{"formula": "Ga4 Ge1 Sb2 Se1", "sg": "I-4, tetragonal", "xc": "r²SCAN", "ε_∞ (r2SCAN)": 14.34}
{"formula": "chalcopyrite zinc germanium arsenide", "xc": "r²SCAN", "ε_∞ (r2SCAN)": 13.52}